Compound  Symmetry  Method  Volume [Å³/atom]
In2La6Sb  No. 189  DFT-r2SCAN  34.9